According to MACE-MPA-0 (machine-learned potential), ScGeIO6 (P312, #149) (remark: doubtful: the cell's symmetry or starting geometry may have kept it from a lower structure) has a volume of 13.8 Å³ per atom.
At the r2SCAN+rVV10 level, ordered GeSe0.25S0.75 (Pm, #6) (Pm atomic arrangement with 50% mixed pairs) shows a volume of 24.2 Å³ per atom.
According to DFT (PBEsol), CuSn2Sb3 (Cm, #8) has a volume of 31.0 Å³ per atom.
According to r2SCAN meta-GGA, Hf3TiRh4Si4 (Cc, #9) has a volume of 15.3 Å³ per atom.
According to r2SCAN meta-GGA, VSiC2 (P3m1) (+1% uniaxial strain along [11-20]) has a volume of 11.0 Å³ per atom.
According to SevenNet-0 (machine-learned potential), Ba2RuCoO6 (Fm-3m, #225) has a volume of 13.5 Å³ per atom.
At the DFT (PBEsol) level, Mn2Ag3 (I4/mmm, #139) (remark: not the ground state) shows a volume of 15.8 Å³ per atom.
According to OFR2, Cd3MgO (Pm-3m, #221) has a volume of 19.8 Å³ per atom.